Computed values

With DFT-r2SCAN, we obtain for Ce2Pd4In5 [P21/m] an occupation n_5s per In atom of 1.1, a band center ε_5s − EF of occupied In states of -6.17 eV, an occupation n_5p per In atom of 2.1 and a band center ε_5p − EF of occupied In states of -3.04 eV. Calculations on rhombohedral Ca₃SiO₅ with DFT-r2SCAN yield an occupation n_3p per Si atom of 0.9, a band center ε_3p − E_VBM of occupied Si states of -4.12 eV, an occupation n_2p per O atom of 5.3 and a band center ε_2p − E_VBM of occupied O states of -2.24 eV. Calculations on NbNiSn [No. 194] with DFT-r2SCAN yield an occupation n_5p per Sn atom of 3.0 and a band center ε_5p − EF of occupied Sn states of -3.87 eV. With DFT-r2SCAN, we obtain for Cs₂LiAgF₆ [No. 164] an occupation n_5p per Cs atom of 5.9, a band center ε_5p − E_VBM of occupied Cs states of -5.30 eV, an occupation n_4d per Ag atom of 8.9, a band center ε_4d − E_VBM of occupied Ag states of -3.63 eV, an occupation n_2p per F atom of 5.7 and a band center ε_2p − E_VBM of occupied F states of -2.15 eV. Calculations on SbNS₂F₆ [No. 12] with r²SCAN+rVV10 yield an occupation n_5s per Sb atom of 0.6, a band center ε_5s − E_VBM of occupied Sb states of -8.15 eV, an occupation n_5p per Sb atom of 0.8, a band center ε_5p − E_VBM of occupied Sb states of -5.01 eV, an occupation n_2p per N atom of 2.9 and a band center ε_2p − E_VBM of occupied N states of -5.21 eV. Calculations on Sr₂Cu₃AlGe₄ [No. 115] with DFT-r2SCAN yield an occupation n_3d per Cu atom of 9.7, a band center ε_3d − EF of occupied Cu states of -3.29 eV, an occupation n_3p per Al atom of 2.2, a band center ε_3p − EF of occupied Al states of -4.36 eV, an occupation n_4s per Ge atom of 1.5 and a band center ε_4s − EF of occupied Ge states of -8.50 eV. With DFT-r2SCAN, we obtain for Ba₂PtCu₃Sb₄ [No. 115] an occupation n_5s per Sb atom of 1.8, a band center ε_5s − EF of occupied Sb states of -9.57 eV, an occupation n_5p per Sb atom of 4.0 and a band center ε_5p − EF of occupied Sb states of -3.17 eV. With DFT-r2SCAN, we obtain for KPdCl₂F [No. 123] an occupation n_3p per K atom of 6.0, a band center ε_3p − E_VBM of occupied K states of -12.56 eV, an occupation n_4d per Pd atom of 8.5, a band center ε_4d − E_VBM of occupied Pd states of -2.13 eV, an occupation n_3p per Cl atom of 5.5 and a band center ε_3p − E_VBM of occupied Cl states of -2.91 eV. With DFT-r2SCAN, we obtain for Sc₃AsS₂ [No. 164] an occupation n_3d per Sc atom of 1.9, a band center ε_3d − EF of occupied Sc states of -3.50 eV, an occupation n_4s per As atom of 1.6, a band center ε_4s − EF of occupied As states of -11.60 eV, an occupation n_4p per As atom of 4.1 and a band center ε_4p − EF of occupied As states of -3.42 eV. With DFT-r2SCAN, we obtain for Fe₂Co [No. 164] an occupation n_3d per Fe atom of 6.7, a band center ε_3d − EF of occupied Fe states of -2.72 eV, an occupation n_3d per Co atom of 7.8 and a band center ε_3d − EF of occupied Co states of -2.64 eV. Calculations on MgHfGa₆ [No. 123] with DFT-r2SCAN yield an occupation n_5d per Hf atom of 3.3, a band center ε_5d − EF of occupied Hf states of -2.70 eV, an occupation n_4s per Ga atom of 1.1, a band center ε_4s − EF of occupied Ga states of -6.24 eV, an occupation n_4p per Ga atom of 2.1 and a band center ε_4p − EF of occupied Ga states of -4.05 eV. Calculations on W3MoSe4S4 [P3m1] with r²SCAN+rVV10 yield an occupation n_5d per W atom of 5.0, a band center ε_5d − E_VBM of occupied W states of -3.38 eV, an occupation n_4d per Mo atom of 5.1, a band center ε_4d − E_VBM of occupied Mo states of -3.88 eV, an occupation n_4p per Se atom of 4.2 and a band center ε_4p − E_VBM of occupied Se states of -3.61 eV. Calculations on C₅H₁₀N₇NaO₂ [No. 2] with r²SCAN+rVV10 yield an occupation n_1s per H atom of 0.6 and a band center ε_1s − E_VBM of occupied H states of -5.36 eV. Calculations on KAcTe2O8 [C2/m] with DFT-r2SCAN yield an occupation n_5s per Te atom of 0.7, a band center ε_5s − E_VBM of occupied Te states of -9.25 eV, an occupation n_5p per Te atom of 1.3, a band center ε_5p − E_VBM of occupied Te states of -5.11 eV, an occupation n_2p per O atom of 4.9 and a band center ε_2p − E_VBM of occupied O states of -2.16 eV. Calculations on double perovskite LiBa₂OsO₆ with DFT-r2SCAN yield an occupation n_5p per Ba atom of 5.9, a band center ε_5p − EF of occupied Ba states of -11.85 eV, an occupation n_5d per Os atom of 4.8, a band center ε_5d − EF of occupied Os states of -6.44 eV, an occupation n_2p per O atom of 5.0 and a band center ε_2p − EF of occupied O states of -3.55 eV. With r²SCAN+rVV10, we obtain for Tl₂Pb₃Br₈ [No. 12] an occupation n_4p per Br atom of 5.4 and a band center ε_4p − E_VBM of occupied Br states of -1.79 eV.